DFT results

Crystal	Space group	System	Theory	Remark	²⁹Si isotropic hyperfine coupling constant [MHz]	²⁹Si anisotropic HFCC A<sub>aniso</sub> (A∥ = A<sub>iso</sub> + 2A_aniso) [MHz]
Si	-	C-C pair (C<sub>Si</sub>–C<sub>i</sub>), charge -1, spin 1/2, about C2v symmetry, nucleus: Si with 4 Si at 2.34 to 2.35 Å, 4.43 Å from the atom with the most spin, mean of 4 alike	HSE06	the isotropic part lacks core polarization	-6.86	-1.34
4H-SiC	P63mc	F on C's site next to interstitial O, 4H polytype, charge 0, spin 1/2, on the quasi-cubic site of C, about Cs symmetry, nucleus: Si with 4 C at 1.88 to 1.89 Å, 2.91 Å from the atom with the most spin, mean of 2 alike	r²SCAN on HSE06 geometries	probably depends on the cell's size; the isotropic part lacks core polarization	-16.2	-0.22
β-Si<sub>3</sub>N<sub>4</sub>	P6<sub>3</sub>/m	Si-vacancy pair (Si<sub>N</sub>–V<sub>N</sub>), charge -3, spin 1/2, on the N site with 3 Si at a mean 1.74 Å and the N site with 3 Si at a mean 1.74 Å, about C1 symmetry, nucleus: Si with 4 N at 1.71 to 1.75 Å, 3.23 Å from the atom with the most spin	HSE06	the isotropic part lacks core polarization	-51.6	-2.75
α-quartz SiO<sub>2</sub>	P3<sub>2</sub>21	C-Sn pair (C<sub>O</sub>–Sn<sub>Si</sub>), charge +1, spin 1/2, about C1 symmetry, nucleus: Si with 4 O at 1.59 to 1.70 Å, 2.93 Å from the atom with the most spin	PBEsol on HSE06 geometries	this charge is never the stable one; the isotropic part lacks core polarization	-26.0	-2.08